When an isolated Ru adatom on Co(0001) with 25% Ni in the top layer is calculated with RPBE (remark: the added element's arrangement is assumed), the adatom–Co bond length (shortest) at the lowest-barrier diffusion transition state is 2.30 Å, the adatom z coordinate at the saddle point of the easiest hop, with the clean surface's topmost atom at z = 0 is 1.81 Å, the Bader partial charge at the lowest-barrier hop's transition state is -0.08 e and the adatom spin moment magnitude (Hirshfeld) at the lowest-barrier hopping saddle point is 2.20 μB.